[the study of adsorption in HSE06+D4 (starting from r²SCAN's structures)] La₂Cu₃ in Cmcm, #63, (010) facet: adsorption energy of H by HSE06+D4 = -0.68 eV
[the study of adsorption in HSE06+D4 (starting from r²SCAN's structures)] TiNbC in P3m1, #156, (0001) facet: adsorption energy of H by HSE06+D4 = -1.56 eV
[the study of adsorption in HSE06+D4 (starting from r²SCAN+rVV10's structures)] antifluorite Rb₂S in Fm3̄m, #225, (111) facet (remark: at this coverage): adsorption energy of H by HSE06+D4 = 0.84 eV
[the study of adsorption in HSE06+D4 (starting from r²SCAN's structures)] SrZnO₂ in Pnma, #62, (101) facet: adsorption energy of H by HSE06+D4 = 0.369 eV